Computed values

DFT (r2SCAN) run on MgFe2Ir4Be in I41/amd, (101) surface finished: surface energy = 2.53 J/m2
r2SCAN+rVV10 run on In2V3Cl8 in No. 194 finished: bulk modulus = 26 GPa
DFT-PBEsol run on La3CTe in No. 62, (102) facet finished: work function = 2.96 eV
a constant relaxation time in r2SCAN with spin-orbit coupling run on Rb13Ag2P5 in No. 194, temperature: 300, doping: 20 finished: Seebeck coefficient with 10²⁰ electrons per cm³ at 300 K from the bands alone = -26 μV/K, Seebeck coefficient with 10²⁰ holes per cm³ at 300 K from the bands alone = 258 μV/K